Calculated properties

Task: estimate the WC result for B2 WMo (remark: doubtful: it includes the strain energy of another functional's geometry).
Answer: energy relative to the Cmm2 phase -10.01 meV atom⁻¹

Task: estimate the PET-OMAD-S (machine-learned potential) result for MoRe in No. 166.
Answer: energy relative to the Cmm2 phase 101.2 meV atom⁻¹

Task: estimate the LDA result for WMn in No. 221 (remark: not the ground state; doubtful: it includes the strain energy of another functional's geometry).
Answer: energy relative to the Cmm2 phase -60.40 meV atom⁻¹